{"compound": "orthorhombic SnHf₃N", "space_group": "Cmcm", "method": "DFT (LDA)", "E_form [eV per atom]": -1.13}
{"compound": "trigonal Mo₂Sc₁₈TeO₃₆", "space_group": "P3̄", "method": "r2SCANh", "E_form [eV per atom]": -3.46}
{"compound": "ZrNbC2", "space_group": "R-3m", "method": "DFT-r2SCAN", "E_form [eV per atom]": -0.84}
{"compound": "TiPt2Cu", "space_group": "P4/mmm", "method": "DFT-r2SCAN", "E_form [eV per atom]": -0.68}